Calculated properties

Compound  Symmetry  System  Functional  Remark  Result
CaPbSe2  Cmmm  -  DFT-PBEsol  -  volume 27.0 Å3/atom
scandium orthoniobate  P2_1/c  -  DFT-PBEsol  -  K0 200 GPa
Rb2NaTlI4  P2/m  -  DSH+SOC  -  computed minimum vertical band gap 5.104 eV
MgAg2SnTe4  I-4  -1.2% uniaxial strain along [100]  DFT-PBEsol  -  lowest ω_opt(Γ) (< 0 if imaginary) 27.77 cm^-1
scandium orthoarsenate  P2/c  -  DFT-PBEsol  -  static dielectric constant κ 20.0
Y2SiSe  R-3m  -  DFT-r2SCAN  -  E_f -1.53 eV per atom
hexagonal H4NF  -  at 12 GPa  DFT-HSE06  -  computed minimum vertical band gap 8.244 eV
Nb3MoC2N2  Pmm2  -  DFT-PBEsol  -  E_f -0.73 eV per atom
Sb2S2Te  R3m  -  LAK  doubtful: it includes the strain energy of another functional's geometry  E_f -0.15 eV per atom
RbKF2  Fm-3m  -  DFT-HSE06  -  computed minimum vertical band gap 8.322 eV
NiAs-type beryllium telluride  -  -  PET-OMat-S (machine-learned potential)  -  E_f 0.14 eV per atom
Nb2WAlC2  P6_3mc  -  DFT-r2SCAN  -  computed bandgap 0.00 eV
PbSc2RuO6  R3  +1% biaxial strain in the (0001) plane  r2SCAN+rVV10  -  magnetization M 0.20 μB/atom
Ag2InBS4  I-4  +3% biaxial strain in the (001) plane  DFT-r2SCAN  -  lattice parameter a 5.829 Å; cell length c 9.660 Å; ρ 4.751 g cm⁻³; mean nearest-neighbour distance 2.180 Å; shortest bond length from S to its first coordination sphere 1.946 Å; longest center-to-vertex distance in the S coordination polyhedron 1.946 Å
Hf5Au  Cmmm  -  DFT-r2SCAN  -  lowest ω_opt(Γ) (< 0 if imaginary) 64.51 cm^-1
BaPdAu2  R-3m  -  DFT-r2SCAN  without LO-TO splitting  top zone-centre optical mode 167 cm^-1
Nb3Mo3Al2  R32  on the lattice of W3Mo3Al2  DFT-r2SCAN  -  ρ(300 K) 85.6 micro-ohm cm
ZnNi2In  Pmm2  on the lattice of ZnPt2In  SevenNet-0 (machine-learned potential)  without LO-TO splitting  top zone-centre optical mode 151 cm^-1
TiLiB  Cmcm  -  PET-OMAD-S (machine-learned potential)  without LO-TO splitting  top zone-centre optical mode 872 cm^-1
Nb2TaMo3  P2/m  -  DFT-r2SCAN  -  ρ 10.87 g cm⁻³; mean nearest-neighbour distance 2.757 Å; lattice parameter a 2.814 Å; b lattice parameter 4.481 Å; cell length c 7.935 Å; conventional unit cell angle β 90.86 °
In2GaP2Sb  P3m1  -  PBEsol+D3(BJ)  -  volume 25.7 Å3/atom
InAl5As3Sb3  P3m1  -1% biaxial strain in the (11-20) plane  DFT-HSE06  -  lattice parameter a 4.216 Å; cell length c 20.60 Å; ρ 4.364 g cm⁻³; mean nearest-neighbour distance 2.535 Å; shortest bond length from Sb to its first coordination sphere 2.611 Å; longest center-to-vertex distance in the Sb coordination polyhedron 2.647 Å
Ta2NbPtS8  Pmm2  -  r2SCAN+D3(BJ)  -  lowest ω_opt(Γ) (< 0 if imaginary) 14.19 cm^-1
YZr2Pt2Rh  I4mm  -  DFT-PBEsol  -  volume 18.8 Å3/atom